Calculated properties

Within HISS, the (110) surface of ScSbSe (space group P4/nmm) (10.7 Å film) is found to have a calculated energy gap of 0.00 eV.

Within LDA, NbFeP (010) (space group Pnma) (film 7.1 angstroms in thickness) is found to have a calculated energy gap of 0.00 eV.

Within HLE16, a freestanding sheet of CuAsF5 (space group C2/c) (2L) (remark: not the ground state; doubtful) is found to have a WF of 10.40 eV.

Within r2SCAN, P substituting for Se (next to 1 Cu) in CsLa2CuSe4 (space group Cmcm) (1 in 16) is found to have a substitutional energy of 2.47 eV.

The (001) surface of Ti5VGa6 (space group Immm) (5.8 Å film) was studied in BEEF-vdW, where its DOS near EF (about ±0.2 eV) equals 1.107 states/eV per atom.

The (010) surface of Hf4O (space group Fdd2) (13.9 Å film) was studied in HSE06, where its WF equals 3.38 eV.

Within r2SCAN, TaRh (space group Pmma) is found to have a formation energy from the elements of -0.49 eV atom⁻¹.

A neutral native Sb interstitial in ordered In0.75Ga0.25Sb (space group Pmm2) (relative to the pure elements, supercell of 32 atoms) was studied in PET-OMAD-S (machine-learned potential), where its defect formation enthalpy ΔHf equals 2.26 eV.